formula  symmetry  system  functional  ρ [g/cm3]  mean nearest-neighbor separation [Å]  cell length a [Å]  b-axis lattice constant [Å]  lattice constant c [Å]  angle between the a and c axes of the conventional cell [°]
CrTiLiNaSe$_{4}$  P2, #3  SL with (m, n) = (2, 2)  DFT (r2SCAN)  4.608  2.637  6.540  7.501  6.891  108.2
PtNiSrGe  P2/c, #13  SL with (m, n) = (2, 2)  DFT (r2SCAN)  8.270  2.578  5.858  8.456  7.363  114.3